Simulation summary

crystal, symmetry, system, method, remark, concentration of defects at which the phonon thermal conductivity at 300 K falls by 10% [per cm³], concentration of defects at which the phonon thermal conductivity at 300 K falls by 50% [per cm³]
4H-SiC, P63mc, "Y_C, yttrium shifted off the quasicubic carbon position in the 4H phase, net charge +2, 1 unpaired electron, scattering by free carriers omitted, mean over crystal directions", r2SCAN + T-matrix and Boltzmann transport, this method missed its lab check on dopants that give free carriers; the defect's scattering is probably a little low; leaves out scattering by the defect's spin or reorientation, 1.3e+18, 2e+19